DFT results

According to DFT (PBEsol), the (010) facet of B2Ir3 in No. 43 (film thickness 6.0 Å) has a surface energy of 3.1 J/m².
At the r2SCAN meta-GGA level, the (001) facet of MoNi2 in No. 63 (film thickness 6.2 Å) shows a surface energy of 2.4 J/m².
At the HSE06 hybrid DFT level, the (100) surface of HfMn2P2 in I4/mmm (5.7 Å film) (remark: doubtful: it includes the strain energy of another functional's geometry) shows a surface energy of 0.7 J/m².
At the r2SCAN meta-GGA level, the (100) surface of KLiS in P4/nmm (4.3 Å film) shows a surface energy of 0.4 J/m².